DFT results

Zr (single atom) / free-standing pristine 1L 1H-MoTe2 by rev-vdW-DF2 on r2SCAN+rVV10 geometries (remark: not checked against measurements; the top is a crossing of two electronic states; a trap on the path costs more to leave; assumes that the spin changes freely) => barrier to pass through the sheet from where it lands 0.28 eV
amorphous Al2O3 with 7.2 OH per nm², MoCl5 adsorbed on a full inhibitor layer of 1,2,4-triazole (bound by triazole + OH* → C2H2N3* + H2O; 2.7 per nm²), 1.11 nm² cell by HSE06-D3(BJ)//r2SCAN+rVV10 (remark: not checked against measurements; one patch of a glass that a learned potential made; the slab has a lower form) => molecular adsorption energy (negative if bound) -1.76 eV
breaking of the silicon-hydrogen bond in Si(GeH3)F2-H (a molecular model of SiGe) by the F⁻ ion in water, extra explicit waters: 3, etchant: 1 M, mechanism: associative by PBE0-D3(BJ)/SMD//B3LYP-D4 (remark: this method missed its lab check) => Gibbs energy of the fourth transition state relative to the separated reactants (Si-H breaks and 3 H transfers, 25 °C) 64.4 kJ/mol, Gibbs energy of the product complex relative to the separated reactants (25 °C) -90.9 kJ/mol
Cl_O defect in a-Ga-Zn-O (Ga/Zn = 1/1), in place of an O atom that was bonded to Ga at 1.84 and 1.86 Å and Zn at 1.94 Å, Fermi level at the bottom of the conduction band, with 1/2 Cl2 and 1/2 O2 as references by HISS (remark: a learned potential made the glass; not checked against measurements; one site in one model) => formation energy (charge +1) 2.95 eV
hexagonal ruthenium (Ru) (P63/mmc, no. 194), shear plane (0001), shear direction [1-100], constant isotropic confining pressure 4 GPa, all other stresses relaxed, stress and strain zeroed after pressurization by r²SCAN => true shear stress (at 1.4% shear strain) 2.88 GPa, true shear stress (at 3.5% shear strain) 7.10 GPa, true shear stress (at 7% shear strain) 13.4 GPa, true shear stress (at 10.5% shear strain) 17.5 GPa, true shear stress (at 12.2% shear strain) 18.5 GPa, true shear stress (at 14% shear strain) 18.3 GPa
amorphous In-Ga-Zn oxide (In:Ga:Zn = 2:1:2), Zn atom (bonded to 4 O; 3.60 Å from the defect) at interstitial H (charge -1; as H on metal; nearest metals Zn at 1.5 Å, Zn at 1.9 Å, Zn at 2.3 Å, In at 2.7 Å and Zn at 3.3 Å) by r²SCAN (remark: not checked against measurements; a learned potential made the glass; usually not the lowest form at this charge; includes a lasting rearrangement of the glass; without the cell's charged background, about 0.2 eV higher per unit of positive charge; with the core hole its sign may differ) => initial-state Zn 1s binding-energy shift (relative to its element's mean in the defect-free film) 0.19 eV, initial-state Zn 1s binding-energy shift (relative to the same atom without the defect) -0.15 eV
4H-silicon carbide (P63mc, no. 186), oxygen interstitial complexed with boron incorporated on the silicon sublattice, 4H polytype, charge 0, spin 1/2, on the hexagonal site of Si, about C1 symmetry, nucleus: B with 1 O at 1.38 Å and 2 C at 1.59 Å, part of the defect, 2.59 Å from the atom with the most spin by HSE (remark: in a test radical the isotropic part was over 25% off the all-electron value) => isotropic ¹¹B hyperfine coupling a -2.04 MHz, axial ¹¹B hyperfine coupling b (A∥ = a + 2b) 2.22 MHz
bcc W(110) roughened by a compact island of about half a monolayer of its own atoms, 114 Å² surface cell by r2SCAN + Boltzmann transport (remark: this method missed its lab check) => diffuseness 1 - p of electron scattering (share of drift momentum lost, 0 if specular) 0.703, added resistivity times thickness per surface of a thick film (averaged over current directions) 10.23 μΩ cm nm, added resistivity times thickness per surface of a thick film (current along [001]) 13.14 μΩ cm nm, added resistivity times thickness per surface of a thick film (current along [1-10]) 7.32 μΩ cm nm
gas-phase reaction ReO3Et → ReO3H + C2H4 by CCSD(T)//PBE0-D3(BJ) (remark: not checked against measurements) => activation enthalpy at 298 K (one step) 253.0 kJ/mol
N vacancy in the near-interface region of a SiO2/Si3N4 heterostructure, 0.7 Å from interface 1 in a-Si3N4, coordinated by 3 Si by HSE (remark: one site in one model) => net spin moment (charge state 0) 1 μB, shortest distance across the vacancy, Si-Si (charge state 0) 2.44 Å, largest Hirshfeld spin of one atom, on Si (charge state 0) 0.42 μB
H interstitial near the amorphous SiO2/amorphous InGaZnO4 interface, 0.3 Å inside a-SiO2 from interface 2, coordinated by 1 O (q = +1) or by 1 In and 1 Zn (q = -1) by TASK (remark: one site in one model; the H stays a proton, with its electrons on the stack's own atoms; a charge may be bound only by the small cell; its depth differs with its charge; the same calculation in HSE06 missed its lab check) => effective correlation energy U (charge 0) -1.31 eV
gas-phase dissociative electron attachment e⁻ + Zr(NMe2)3 → Zr(NMe2)2⁻ + NMe2 by r2SCAN-D4//ωB97X-D3(BJ) (remark: not checked against measurements) => thermochemical threshold energy at 0 K 3.40 eV
zinc incorporated on the ruthenium sublattice at the Σ5 (310) symmetric tilt grain boundary about [001] in CsCl-type RuAl, 3.55 solutes per nm² of boundary by LAK + Landauer transport (remark: the same calculation in r2SCAN missed its lab check on pure metals' clean boundaries; may not be converged) => specific resistance added to the clean boundary's -0.21 fΩ m², specific resistance 2.36 fΩ m², mean electron reflection probability 75.5 %, Landauer conductance per area 0.3194 ×10¹⁵ S/m²
amorphous HfO2 film surface with an areal OH density of 6.7/nm², reaction Hf(NO3)4 → Hf(NO3)3* + NO3*, cell footprint 1.19 nm², gas pressure set to 10 Pa by transition-state theory on rev-vdW-DF2//r2SCAN+rVV10 (remark: this method missed its lab check on sticking probabilities; a higher saddle may lie on the way; a lower, reacted state exists; one patch of a glass that a learned potential made; the product can fall back, so it assumes a further step that takes 1 s) => log10 of the net rate per site in s⁻¹, ignoring competing reactions (150 °C) 3.3, log10 of the net rate per site in s⁻¹, ignoring competing reactions (250 °C) 2.9, log10 of the net rate per site in s⁻¹, ignoring competing reactions (350 °C) 1.5, log10 of the net rate per site in s⁻¹, ignoring competing reactions (450 °C) -0.8
MoP (P-6m2), dissolved Al, rich limits set by the pure elements or spontaneous vacancies, ignoring other compounds by PBEsol on r2SCAN geometries (remark: the same calculation in r2SCAN missed its lab check) => equilibrium activation energy of diffusion by P vacancies, from its most stable site (Mo-rich) 3.62 eV, equilibrium activation energy of diffusion by P vacancies, from its most stable site (P-rich) 6.13 eV
transition state 2 of the GeF3-SiH3 + HF2⁻ reaction in aqueous solution (Ge–Si scission, cluster model of SiGe), 3 further explicit waters, etchant at 1 mol/L, associative path; at this point: Ge-F forms and H transfer by ωB97M-V/SMD//B3LYP-D4 => Ge-Si Wiberg bond order (bond to the leaving group) 0.90, intrinsic atomic orbital charge on the central Ge 1.46 e, intrinsic atomic orbital charge on the leaving Si 0.42 e, Ge-F Wiberg bond order (forming bond) 0.14